First-principles data

ScAlPAs [Pmn21, orthorhombic], neutral Al(i) defect, 32-atom simulation cell by PBEsol → calculated ε(lowest unoccupied) − ε(highest occupied) 0.000 eV
Ga4PAs2Sb [R3m, rhombohedral], Te(Sb) defect, 1 out of 4 by PBEsol → calculated ε(lowest unoccupied) − ε(highest occupied) 0.000 eV
InN, O(N) defect, 1 out of 18 by r2SCAN → calculated ε(lowest unoccupied) − ε(highest occupied) 0.000 eV
Cd2SeTe [P3m1, trigonal], Sb(Te) defect, 1 out of 9 by LDA → calculated ε(lowest unoccupied) − ε(highest occupied) 0.000 eV
CdHgTe2 [P-4m2] by rev-vdW-DF2 → calculated ε(lowest unoccupied) − ε(highest occupied) 0.000 eV
Bi5SbSeTe5 [P3m1, trigonal], neutral Va(Te) defect (site 1 of 5), 36-atom simulation cell by PBE+D3 → calculated ε(lowest unoccupied) − ε(highest occupied) 0.016 eV
PbSiAs2 [R3m], Al substituting for Si, under -1.5% of biaxial strain in the (0001) plane (on the ordered crystal's own axes), 1 in 7 by LDA → calculated ε(lowest unoccupied) − ε(highest occupied) 0.000 eV
Al2NP [R3m, rhombohedral], Si(Al) defect (4-fold site), doped with 7.14% silicon by PBE+D3(BJ) → calculated ε(lowest unoccupied) − ε(highest occupied) 0.000 eV
In5NP2As2 [R3m], Se substituting for P (site 2 of 2), 25% Se by vdW-DF-C09 → calculated ε(lowest unoccupied) − ε(highest occupied) 0.000 eV
BaAgBi [P63/mmc], Rb substituting for Ba, 1 in 8 by PBE+D3(BJ) → calculated ε(lowest unoccupied) − ε(highest occupied) 0.000 eV
Cd3SSeTe [P3m1, trigonal], I(S) defect (site 1 of 2), doped with 16.7% iodine by SCAN → calculated ε(lowest unoccupied) − ε(highest occupied) 0.000 eV
Ca2WMoO8 [C2, monoclinic], N(O) defect (site 1 of 4), doped with 6.25% nitrogen by PBE0@PBE → calculated ε(lowest unoccupied) − ε(highest occupied) 2.827 eV, net μ_spin per cell 1 μ_B, maximum local spin moment 0.249 μ_B
Ga3Al5N3As5 [Cm, monoclinic], neutral N(As) defect (site 3 of 5), 32-atom simulation cell by PBE+D3(BJ) (remark: doubtful: the step to a band edge, which was taken from another method's bands, may not hold here) → calculated ε(lowest unoccupied) − ε(highest occupied) 0.000 eV
In6PAs5 [P1, triclinic], neutral P(As) defect (site 1 of 5), 24-atom simulation cell by LDA → calculated ε(lowest unoccupied) − ε(highest occupied) 0.027 eV
MoSeTe [P63mc, hexagonal], neutral Va(Mo) defect, 24-atom simulation cell by rev-vdW-DF2 → calculated ε(lowest unoccupied) − ε(highest occupied) 0.000 eV
Zn2STe [P3m1, trigonal], neutral Va(Zn) defect (next to 3 S and 1 Te), 36-atom simulation cell by PBEsol → calculated ε(lowest unoccupied) − ε(highest occupied) 0.000 eV
ZnSiN2 [P3m1], neutral Zn vacancy, 36-atom cell by PBE+D3(BJ) → calculated ε(lowest unoccupied) − ε(highest occupied) 0.000 eV
trigonal Te [P3121, trigonal] by PBE → calculated ε(lowest unoccupied) − ε(highest occupied) 0.110 eV
SiGe [Pmma, orthorhombic], neutral Va(Ge) defect, 32-atom simulation cell by rev-vdW-DF2 → calculated ε(lowest unoccupied) − ε(highest occupied) 0.000 eV
K2TaNbO6 [P4/mmm], Cl substituting for O (next to 2 Ta), 16.7% Cl by PBE → calculated ε(lowest unoccupied) − ε(highest occupied) 0.000 eV
YPtBi [F-43m, cubic], neutral B(i) defect, 24-atom simulation cell by PBEsol → calculated ε(lowest unoccupied) − ε(highest occupied) 0.000 eV
epsilon-FeSi [P213, cubic] by PBEsol → calculated ε(lowest unoccupied) − ε(highest occupied) 0.148 eV
BiSbSeTe2 [R3m, rhombohedral], Zn(Sb) defect, 1 out of 7 by PBE+D3 → calculated ε(lowest unoccupied) − ε(highest occupied) 0.000 eV
SnGe3Si8 [P3m1] by PW91 → calculated ε(lowest unoccupied) − ε(highest occupied) 0.000 eV